Calculated properties

Q: What does r²SCAN+rVV10 give for a surface W atom (bonded to 10 W, and to N and Ti of the adsorbate; 0.1 Å above the adsorbate-free surface's top heavy atom) beside the adsorbed product of the step Ti(NMe2)3* → Ti(NMe2)2* + NMe2* (earlier: Ti(NMe2)4 dissociates at its bond to NMe2) on bare W(110) (coverage 0.88 per nm²) (remark: the product may have lower forms)?
A: The shortest bond length W-W is 2.70 Å, the longest bond length W-W is 3.22 Å, the bond length W-N (to the adsorbate) is 2.23 Å and the bond length W-Ti (to the adsorbate) is 3.10 Å.